Simulation summary

Q: What does MACE-MPA-0 (machine-learned potential) give for SrIrCuZn (R3m, #160)?
A: The lowest optical-branch frequency at the BZ center (negative for an imaginary mode) is 63.36 cm⁻¹.

Q: What does PET-OMat-S+D3(BJ) (machine-learned potential) give for InGaSb2 (Cm)?
A: The G_H is 21.98 GPa, the Hill-averaged Young's modulus is 56.56 GPa, the frequency of the highest optical mode at Γ in the computed cell is 211.6 cm⁻¹, the ν (Hill average) is 0.287, the Vickers hardness (empirical model) is 3.319 GPa and the polycrystalline longitudinal elastic wave velocity v_l is 3.629 km/s.

Q: What does DFT-r2SCAN give for Pd3Ni3CuAu2In3 (P-1, #2) (remark: doubtful: the average over energy may be far from the value at the Fermi level itself, and can even change the other way)?
A: The electronic density of states near the Fermi level (within about 0.4 eV) is 0.389 states/eV per atom.

Q: What does DFT-r2SCAN give for MnS2 (R-3m, #166) (+2.4% (0001) biaxial strain)?
A: The net magnetic moment μ is 1.00 μB/atom.

Q: What does DFT-r2SCAN give for ordered NbAs0.25P0.75 (C2, #5)?
A: The volume is 16.3 Å3/atom.

Task: estimate the r2SCAN+SOC result for TiTaMnNi (F-43m, #216) (+1% (001) biaxial strain, out-of-plane dimension fixed).
Answer: calculated electronic band gap 0.00 eV

Task: estimate the PET-OMat-S (machine-learned potential) result for ordered Mg0.25Hg0.75Se (Pm-3m, #221).
Answer: G_H 23.90 GPa, Hill-averaged Young's modulus 62.93 GPa, frequency of the highest optical mode at Γ in the computed cell 145.9 cm⁻¹, ν (Hill average) 0.317, polycrystalline longitudinal elastic wave velocity v_l 3.289 km/s and v_t (polycrystal) 1.704 km/s

Task: estimate the B3PW91 result for ordered In0.5Al0.5P0.5Sb0.5 (Pmm2, #25) (pressure: 2 GPa).
Answer: calculated electronic band gap 1.34 eV

Task: estimate the DFT-r2SCAN result for Y2Zn6Sn (P-3m1, #164).
Answer: ΔE_f -0.35 eV/atom

Task: estimate the PBE0 result for LiBiTi2O6 (P4mm, #99).
Answer: calculated direct band gap 5.304 eV

Q: What does MACE-MPA-0 (machine-learned potential) give for NaAgSe (Cmme, #67) (remark: doubtful: it relaxed to a cell whose proportions differ from the given one's by over 8%)?
A: The volume is 28.3 Å3/atom.

Q: What does SevenNet-0 (machine-learned potential) give for Zr2Ti3Ir (R-3m)?
A: The volume is 18.6 Å3/atom.

Q: What does DFT-HSE06 give for SrPtSn (P4/nmm)?
A: The calculated electronic band gap is 0.00 eV.

Q: What does DFT-HSE06 give for Hg6S5Se (C2/m, #12) (remark: without LO-TO splitting)?
A: The maximum zone-center phonon frequency (no LO-TO splitting) is 236 cm⁻¹.

Task: estimate the WC result for In3Al3PN5 (P3m1, #156).
Answer: electronic density of states near the Fermi level (within about 0.4 eV) 0.120 states/eV per atom

Task: estimate the DFT-HSE06 result for ScNbCr4 (F-43m, #216).
Answer: electronic density of states near the Fermi level (within about 0.2 eV) 0.339 states/eV per atom, G_H 66.00 GPa, Hill-averaged Young's modulus 179.7 GPa, second-order elastic constant C11 275.9 GPa, second-order elastic constant C12 186.5 GPa and second-order elastic constant C44 85.73 GPa